Simulation summary

low-density a-InGaZnO4 (ρ = 5.24 g/cm³), Ga atom (bonded to 4 O; 3.91 Å from the defect) at an O vacancy holding two H (charge 0; as two H on metals; the missing O was bonded to 2 In and 1 Ga; nearest metals Ga at 1.8 Å, In at 2.3 Å, In at 2.4 Å, Ga at 3.2 Å and Ga at 3.4 Å)
functional: r2SCAN meta-GGA
remark: such values missed their lab check; a learned potential made the glass
⁷¹Ga quadrupole coupling constant (C_Q): 14.6 MHz
quadrupole asymmetry parameter η: 0.69

amorphous Ga-Zn-O with Ga:Zn = 1:1, Ga atom (bonded to 4 O; 3.88 Å from the defect) at an O vacancy (charge +2; the missing O was bonded to 1 Ga and 3 Zn; nearest metals Ga at 2.5 Å, Zn at 2.6 Å, Zn at 2.7 Å, Zn at 2.8 Å and Ga at 3.6 Å)
functional: LAK on r2SCAN geometries
remark: such values missed their lab check; a learned potential made the glass; includes a lasting rearrangement of the glass
⁷¹Ga quadrupole coupling constant (C_Q): 19.2 MHz